LC-ωPBE-D3(BJ)/SMD//B3LYP-D4 predicts that the aqueous oxidation of the Ge-Ge bond of GeH2(OH)-GeH3 (a cluster model of germanium) by H2O2 with F⁻ (3 further explicit waters, etchant at 1 mol/L, its parts already together, an alternative to the lowest path found, multistep oxidation) (remark: this method missed its lab check; rough, as a constrained structure stands in for a saddle; ωB97M-V's barriers for Ge and SiGe are far above those from measured etch rates) has a Gibbs free energy of activation ΔG‡ at 25 °C for the greatest climb from the reactants or any previously reached minimum of 166.0 kJ/mol.

DLPNO-CCSD(T)/CBS//B3LYP-D4 plus ωB97M-V/SMD solvation gives the aqueous cleavage of the Si-O bond of Si(OH)F2-OH by HF2⁻ (3 further explicit waters, etchant at 1 mol/L, associative path) (remark: this method missed its lab check) a Gibbs free energy of activation ΔG‡ at 25 °C for the greatest climb from the reactants or any previously reached minimum of 29.3 kJ/mol and a per-bond log10 TST rate (rate in s⁻¹) for 1 M etchant at T = 25 °C of 7.7.